(2×1)-reconstructed Si(100) with each dimer atom capped by a single H compared with amorphous SiO₂ bearing 4.1 OH/nm², initial uptake of dicarbonyl(methylcyclopentadienyl)(nitrosyl)molybdenum with no inhibitor, precursor at 10 Pa
functional: transition-state theory on rev-vdW-DF2//r²SCAN+rVV10 (no better than guessing on published processes)
remark: this method missed its lab check on sticking probabilities; first steps on ideal surfaces, not a film's selectivity; one patch of a glass that a learned potential made; the slab has a lower form; this approach missed its lab check on selectivity
log10 uptake rate ratio (H-terminated Si/SiO₂) at 150 °C: -2.1
log10 uptake rate ratio (H-terminated Si/SiO₂) at 250 °C: -1.7
log10 uptake rate ratio (H-terminated Si/SiO₂) at 350 °C: -1.4